delta-MoN (#186), +0.8% (0001) biaxial strain | r2SCAN meta-GGA | average DOS within approximately ±0.4 eV of the Fermi level: 0.356 states/eV per atom | E(ε) − E(0): 2.263 meV per atom | average in-plane stress (tensile positive): 4.697 GPa
δ-Ni2Si | DFT (PBEsol) | average DOS within approximately ±0.4 eV of the Fermi level: 0.417 states/eV per atom
ZrPt3S4Se4 (#156) | DFT (PBE) | average DOS within approximately ±0.4 eV of the Fermi level: 0.168 states/eV per atom
Na2KTe3 (P-62m) | DFT-LDA | average DOS within approximately ±0.4 eV of the Fermi level: 0.432 states/eV per atom
ordered WGe0.5Si0.5O4 (#47) | DFT-LDA (remark: doubtful) | average DOS within approximately ±0.4 eV of the Fermi level: 0.333 states/eV per atom
face-centered cubic Sn | RPBE | average DOS within approximately ±0.4 eV of the Fermi level: 0.528 states/eV per atom
hafnium titanium tungsten nitride HfTi2W3N6 (#156), -2% (0001) biaxial strain | DFT (PBE) | average DOS within approximately ±0.4 eV of the Fermi level: 0.353 states/eV per atom
Mo3O5Se4 (Amm2) | rev-vdW-DF2 | average DOS within approximately ±0.4 eV of the Fermi level: 0.353 states/eV per atom